crystal  symmetry  theory  result
one-dimensional long-period superstructure PdCu3  P4/mmm  r2SCAN meta-GGA  interband imaginary permittivity ε″ at 0.5 eV 88; interband imaginary permittivity ε″ at 0.75 eV 58; interband imaginary permittivity ε″ at 1 eV 22; interband imaginary permittivity ε″ at 1.25 eV 25; interband imaginary permittivity ε″ at 1.5 eV 20; interband imaginary permittivity ε″ at 2 eV 15
IrZn3  P63/mmc, #194  r2SCAN meta-GGA  interband imaginary permittivity ε″ at 3 eV 9.0; interband imaginary permittivity ε″ at 5 eV 7.9
Ba3In2Sb4  C2/m, #12  r2SCAN+rVV10  interband imaginary permittivity ε″ at 0.5 eV 2.1; interband imaginary permittivity ε″ at 0.75 eV 2.4; interband imaginary permittivity ε″ at 1 eV 2.6; interband imaginary permittivity ε″ at 1.25 eV 4.9; interband imaginary permittivity ε″ at 1.5 eV 9.3; interband imaginary permittivity ε″ at 2 eV 15
Ni2Te3Se  C2/m  r2SCAN+rVV10  interband imaginary permittivity ε″ at 0.5 eV 65; interband imaginary permittivity ε″ at 0.75 eV 48; interband imaginary permittivity ε″ at 1 eV 42; interband imaginary permittivity ε″ at 1.25 eV 36; interband imaginary permittivity ε″ at 1.5 eV 31; interband imaginary permittivity ε″ at 2 eV 22
CaInNi2  Pmma, #51  r2SCAN meta-GGA  interband imaginary permittivity ε″ at 0.5 eV 71; interband imaginary permittivity ε″ at 0.75 eV 52; interband imaginary permittivity ε″ at 1 eV 31; interband imaginary permittivity ε″ at 1.25 eV 22; interband imaginary permittivity ε″ at 1.5 eV 20; interband imaginary permittivity ε″ at 2 eV 17
Nb6PdTa5  Immm, #71  r2SCAN meta-GGA  interband imaginary permittivity ε″ at 3 eV 16; interband imaginary permittivity ε″ at 5 eV 16
Al2Pd2Zn  P4/mbm, #127  r2SCAN meta-GGA  interband imaginary permittivity ε″ at 0.5 eV 57; interband imaginary permittivity ε″ at 0.75 eV 28; interband imaginary permittivity ε″ at 1 eV 17; interband imaginary permittivity ε″ at 1.25 eV 16; interband imaginary permittivity ε″ at 1.5 eV 24; interband imaginary permittivity ε″ at 2 eV 30
Ti9Zn2Al  P4/mmm  r2SCAN meta-GGA  interband imaginary permittivity ε″ at 0.5 eV 76; interband imaginary permittivity ε″ at 0.75 eV 64; interband imaginary permittivity ε″ at 1 eV 50; interband imaginary permittivity ε″ at 1.25 eV 38; interband imaginary permittivity ε″ at 1.5 eV 29; interband imaginary permittivity ε″ at 2 eV 20